DFT results

| Formula | Space group | Method | Formation energy from the elements [eV atom⁻¹] |
|---|---|---|---|
| orthorhombic HfMoCo₂Si₂ | #26 | r2SCAN+rVV10 | -0.66 |
| monoclinic Na₆HfSn₂S₉ | #12 | r2SCAN+rVV10 | -1.28 |